According to PBEsol, a single Al adatom on Rh(111) under 1.5% of biaxial tension has a shortest adatom–Rh bond length at the saddle point of the hop with the lowest activation energy of 2.33 Å, a saddle-point height over the outermost atom of the clean surface, lowest-energy hopping path of 1.82 Å, a net atomic charge from Bader analysis at the saddle of the easiest hop of 1.15 e and an abs(μ$_{spin}$) on the adatom (Hirshfeld, easiest-hop saddle) of 0.00 Bohr magnetons.